DFT results

According to GGA-PBE, calcite-type VBO3 ((0001) plane strained biaxially by -2.4%) has a density of states within about 0.2 eV of the Fermi level of 0.371 states/eV per atom, a spin polarisation near the Fermi level of 100 % and a largest spin moment on one atom of 1.897 μB.

At the PBEsol+SOC level, CsCl-type MgRh shows a mean Fermi velocity of 5.218 10⁵ m/s.

According to SevenNet-0 (machine-learned potential), Al11NiTa4 in C222, #21 ((001) plane strained biaxially by -2%) has an energy relative to the unstrained cell of 10.14 meV/atom and a mean in-plane stress, positive in tension of -5.621 GPa.

According to GGA-PBEsol, In3SbSeTe5 in Cm, #8 has a formation energy of -0.23 eV/atom.